First-principles data

compound	space group	case	functional	remark	result
Ga_Cd-doped wurtzite CdS (P63mc, 2.78% of Cd sites, 5.5×10²⁰ cm⁻³)	-	periodic doping, neutral charge state, lattice vectors held at pristine r2SCAN+rVV10 values, SOC off	HSE06 on r2SCAN geometries	this method missed its lab check	calculated change in the gap between the host-like VBM and CBM on doping -0.121 eV
gallium(III) nitride (GaN)	-	Be(Ga)-As(N) complex, 0 charge state, S = 1/2, symmetry close to Cs	HSE	-	total spin-up minus spin-down population of the As atoms 0.46 electrons; total spin-up minus spin-down population of the Be atoms 0.08 electrons; total spin-up minus spin-down population of the Ga atoms 0.07 electrons; total spin-up minus spin-down population of the N atoms 0.39 electrons
gaseous Si(CH2Ph)Cl3	-	name: (benzyl)trichlorosilane	binary-encounter-Bethe (BEB) theory on G0W0 levels//ωB97X-D3(BJ)	not checked against measurements	electron-impact TICS at 70 eV 29.4 Å²; electron-impact TICS at 100 eV 28.2 Å²; electron-impact TICS at 200 eV 21.9 Å²; electron-impact TICS at 500 eV 12.6 Å²; electron-impact TICS at 1000 eV 7.59 Å²
Ru(0001) with a quarter monolayer of atomic oxygen adsorbed at hcp hollows in a (2×2) arrangement	-	Br atom (in Br3Ti; bonded to Ti, and to Ru of the surface) of reacted TiBr4 (split into Br3Ti (on O and Ru) and Br (on Ru)), adsorbate coverage of 0.99 per nm²	PBEsol ΔSCF on r2SCAN+rVV10 geometries	its lab check passed, but had no case like this; other products may be lower	binding energy of the Br 3d5/2 photoemission line (zero at the Fermi level, calibrated using one measured line) 69.05 eV
α-cristobalite SiO2(101) with 4.9 single silanols per nm²	-	reaction O-H* + Mg(EtCp)2 → O-Mg(EtCp)* + EtCpH (first ligand exchange), 1.63 nm² cell	r2SCAN+rVV10	-	product bond length r(Mg–O) for the newly formed bond 1.85 Å
BaTiO3–CaTiO3 perovskite superlattice with (110) orientation	-	1 and 1 cation planes in turn, stress-free, space group Amm2, pseudocubic axes a ≤ b	r2SCAN+rVV10	not checked against measurements; functionals give different forms of the perovskite cell	average polar displacement of Ti along a 0.000 Å; site-averaged Ti polar displacement δb 0.317 Å; average polar displacement of Ti along c 0.000 Å
dissociation of adsorbed SiH3N(CH3)2 into adsorbed SiH2N(CH3)2 and H on Mo-covered, Si-terminated tetragonal MoSi2(112) (19.4 Mo nm⁻²)	-	cell cross-section 1.24 nm^2	optB88-vdW//rev-vdW-DF2	the same calculation in rev-vdW-DF2 missed its lab check on clean surfaces' barriers; the surface itself rearranges; the layer rearranges into a lower form than its reference; the barrier may be far too high, as the top wasn't joined to the reactant; no saddle, as the path falls straight to the products; further bonds break past the saddle	highest energy on the proposed pathway, relative to the vapour-phase reactant -3.09 eV
an O vacancy with 2 N in place of 2 O beside it near the interface of amorphous Al2O3 on amorphous InGaZnO4	-	1.2 Å into the amorphous Al2O3 from interface 1	HISS	one site in one model; includes a wider rearrangement of the stack; an unsure charge correction; the same calculation in HSE06 missed its lab check	+5/+4 CTL referenced to the VBM of amorphous InGaZnO4 1.62 eV; +4/0 CTL referenced to the VBM of amorphous InGaZnO4 2.14 eV
reaction Al(hfac)(CH3)* → Al(CH3)* + hfac* on Al/Cu-terminated η2-CuAl(001) (axes b < c < a)	-	hfac: hexafluoroacetylacetonate	RPBE//rev-vdW-DF2	a lower path, on which other bonds change too, may exist	intrinsic activation energy of the surface step, from the adsorbed reactant 1.80 eV
4H-SiC	P63mc	vanadium (V, which isn't a vacancy) on Si's site next to interstitial C, 4H polytype, charge +3, Cs symmetry	PBEsol at r2SCAN's lattice	-	⟨d(C–C)⟩ over 2 C neighbors of the defect C 1.416 Å
freestanding (10-10)-oriented α-Ga2O3 (corundum structure, R-3c) film 13 cation layers thick	-	Miller indices referred to a 5.0 × 5.0 × 13.4 Å cell, clean surface	r2SCAN+rVV10	not checked against measurements	average surface M–O_2c bond length 1.82 Å; mean net Bader charge of surface O coordinated to 2 metal atoms -1.22 e; average surface M–O_3c bond length 1.96 Å; mean net Bader charge of surface O coordinated to 3 metal atoms -1.22 e; average surface M–O_4c bond length 1.96 Å; mean net Bader charge of surface O coordinated to 4 metal atoms -1.33 e
gaseous RuF2(CO)4	-	name: tetracarbonyldifluororuthenium	binary-encounter-Bethe (BEB) theory on G0W0 levels//ωB97X-D3(BJ)	not checked against measurements	electron-impact TICS at 70 eV 18.5 Å²; electron-impact TICS at 100 eV 19.3 Å²; electron-impact TICS at 200 eV 16.9 Å²; electron-impact TICS at 500 eV 10.7 Å²; electron-impact TICS at 1000 eV 6.72 Å²
pristine C54 TiSi2(001)	-	Zn atom (bonded to 2 C, and to 2 Si and 2 Ti of the surface) of intact adsorbed ZnMe2, adsorbate coverage of 0.64 per nm²	r2SCAN ΔSCF on r2SCAN+rVV10 geometries	its lab check passed, but had no case like this; the thin slab distorts; the surface is metastable, as it has a lower form; its calibration, in a metal, may not carry over	binding energy of the Zn 2p3/2 photoemission line (zero at the Fermi level, calibrated using one measured line) 1021.55 eV
ruthenium monosilicide (RuSi)	Pm-3m	Co(Ru) defect	optB86b-vdW on r2SCAN geometries	a structure wasn't relaxed in its final electronic state	μ(Co) 0 Bohr magnetons
bilayer of BiTeCl (Te-Bi-Cl from the bottom) midway between AbC AcB and AbC BaC stacking	-	bottom-up stacking notation, uppercase anions	optB86b-vdW	not checked against measurements; sensitive to the choice of valence shells	relative energy ΔE (reference: AbC AcB stacking) 18.52 meV per unit cell; interlayer separation measured between the facing planes of atoms 3.155 Å
HfO2	Pca21	F on O's site next to Ti on Hf's site, charge +2, spin 1/2, on the O site with 3 Hf at a mean 2.10 Å, about C1 symmetry, nucleus: O with 1 Ti at 1.88 Å and 2 Hf at 2.26 to 2.51 Å, 2.23 Å from the atom with the most spin	r2SCAN on HSE06 geometries	the electron may be partly the host's own; in a test radical the isotropic part was over 25% off the all-electron value	¹⁷O hyperfine coupling (Axx + Ayy + Azz)/3 -66.2 MHz; A_dip(¹⁷O) (A∥ = A_iso + 2A_dip) -60.7 MHz
wurtzite-type Al0.67Sc0.33N(0001) capacitor with Ti-terminated TiN(111) electrodes at zero bias	-	8 cation planes thick, ordered alloy with zigzag chains of the rarer cation, rock-salt TiN strained to fit the film, single domain, with 1/3 O added for each outermost cation at its top interface	r2SCAN+rVV10	not checked against measurements; the electrode is strained by up to 5.6%; an interface reacted; sensitive to spin; carriers spilled into the film in r2SCAN+rVV10, so barriers and fields reflect a pinned band edge, not the interface	average electron barrier of the two contacts, poled up minus poled down 0.33 eV
reaction Pt(CH3)2(CO)2* → Pt(CH3)2(CO)* + CO* on Si-terminated PtSi(011) (axes b < a < c) precovered with 5.7 I per nm²	-	cell cross-section 1.58 nm^2	rev-vdW-DF2	this method missed its lab check on clean surfaces' barriers; the surface itself rearranges; the barrier may be too high, as the path starts above the reactants' lowest state; no saddle was found on the path	activation energy along the proposed path, from the adsorbed reactant 0.93 eV
protolytic elimination of HF from RuF5 + CH3OH to form Ru(CH3O)F4 in the gas phase	-	-	r2SCAN-D4//ωB97X-D3(BJ)	the same calculation in ωB97M-V missed its lab check on activation energies; the saddle lies below the separated products	enthalpy of activation at 298 K relative to the separated reactants on the quartet path -102.6 kJ/mol
[Ru(C10H12N2O8)(OH)]2− in water	-	octahedral, doublet, ligand bound by 2 amine N and 3 carboxyl O; ligand, in any protonation state: ethylenediaminetetraacetate	B3LYP-D4/C-PCM with no outer waters	-	maximum harmonic vibrational wavenumber 3764 cm⁻¹
gallium(III) phosphide (GaP)	-	Mo(i) defect, in the lowest-lying minimum on its diffusion path	GGA-PBEsol	not checked against measurements	diagonal component of the isotropic elastic dipole tensor, P11 = P22 = P33 (charge state 0, positive for lattice expansion) 2.5 eV
aqueous-phase [Cd(H3SiO4)2(H2O)4]	-	octahedral, singlet, ligand bound by 2 O, protonated at O ×6; ligand, in any protonation state: silicate	B3LYP-D4/C-PCM with no outer waters	-	length of the O–H bond to the most positive H atom 0.971 Å; zero point energy EZP 508.3 kJ/mol; CN of Cd 6
SH/H-terminated Ge(100)-(2×1) (one of each per dimer, all SH on the same side of the dimer row)	-	surface S atom (bonded to Ge, and to Zn of the adsorbate; 0.1 Å below the adsorbate-free surface's top heavy atom) beside the adsorbed product of the step S-H* + ZnEt2 → S-ZnEt* + C2H6, adsorbate coverage of 0.78 per nm²	r2SCAN+rVV10	the product may have lower forms	bonded S–Ge distance 2.21 Å; bond length between surface S and adsorbate Zn 2.23 Å
bare IrO2(110)	-	etch step *Ir + *OH + HF(g) → *Ir-F + H2O(g) (HF turning OH into H2O; once the site has reacted with 1 HF), 1.20 nm² cell	r2SCAN+rVV10	not checked against measurements	binding energy of the reactant on the surface before reaction (negative if bound) -1.22 eV; lowest reaction energy found among the sites, separated reactants to separated products 0.45 eV
protolytic elimination of HF from NbF5 + CH3CH2OH to form Nb(CH3CH2O)F4 in the gas phase	-	-	r2SCAN-D4//ωB97X-D3(BJ)	the same calculation in ωB97M-V missed its lab check on transition metals' reaction enthalpies	298 K reaction enthalpy 4.4 kJ/mol
In-site-doped InSb (F-43m) with 2.3×10²⁰ Cd atoms per cm³ (1.56% of that sublattice)	-	periodic doping, neutral charge state, lattice vectors held at pristine r2SCAN+rVV10 values, SOC off	TASK on r2SCAN geometries	not checked against measurements	VBM energy of the doped crystal relative to the pristine VBM, after alignment at the host cores 0.040 eV; spectral weight retained by the valence band edge 98 %; Cd character of the VBM 0.8 %; change in CBM energy due to doping, with the host atom cores as reference 0.036 eV; spectral weight retained by the conduction band edge 99 %; percentage contribution of cadmium to the conduction band minimum (CBM) 0.5 %
amorphous WO3	-	reaction W-O + NH3 → W-NH2 + H-O of one molecule with one W-O bond, at one 1.69 Å bond picked as typical, with the attacked W bonded to 6 O, and the leaving O to 1 W	PBE0-D3(BJ) on r2SCAN+rVV10 geometries	not checked against measurements; a learned potential made the glass; other bonds change too; its cells are open ones, with large voids; the search is unsure in glasses with a metal	energy of the pre-reaction complex relative to the gas-phase molecule and the bare glass -1.27 eV
Ir(111)-(2×2) with 0.25 ML of O in fcc sites	-	intact adsorbed CF3, adsorbate coverage of 0.98 per nm²	r2SCAN on r2SCAN+rVV10 geometries	a bond of the surface opens	post-adsorption work function φ 6.07 eV
H in place of one Mo atom 2.1 Å below the Mo(110) surface	-	H sits at the side of the vacancy, whose formation is included	BEEF-vdW on rescaled rev-vdW-DF2 geometries	the same calculation in rev-vdW-DF2 missed its lab check on pure metals; metastable, as the impurity lies lower away from the site	substitution energy of H for Mo, H from gaseous ½ H2, Mo returned to solid Mo 2.72 eV; ΔE_seg (this site minus the equivalent site at 4.4 Å depth) -0.02 eV
A-lanthana	-	Sr(La)-N(O) complex, charge +3, spin 1/2, on the O site with 4 La at a mean 2.39 Å, about C1 symmetry, nucleus: Sr with 7 O at 2.42 to 2.86 Å and 1 N at 2.66 Å, part of the defect, 2.66 Å from the atom with the most spin	HSE	the isotropic part lacks core polarization	⁸⁷Sr hyperfine principal value A1 (ordered by increasing magnitude) -2.34 MHz; intermediate-magnitude principal value of the ⁸⁷Sr hyperfine tensor -2.92 MHz; largest-magnitude principal value of the ⁸⁷Sr hyperfine tensor -4.00 MHz
the gas-phase protolysis WCl5 + CH3C(O)OH → W(CH3C(O)O)Cl4 + HCl	-	-	PW6B95-D3(BJ)//ωB97X-D3(BJ)	the same calculation in ωB97M-V missed its lab check on transition metals' reaction enthalpies; strong spin-orbit coupling is left out	298 K reaction enthalpy -34.2 kJ/mol
atomic Al adsorbed on Al-terminated γ-TiAl(110) precovered with 15.3 Al per nm²	-	cell cross-section 1.37 nm^2	RPBE//rev-vdW-DF2	the same calculation in rev-vdW-DF2 missed its lab check on clean surfaces	ΔEf (reference: Al(s)) -0.04 eV; ΔΔE_ads vs. clean surface (positive = weaker binding) -0.33 eV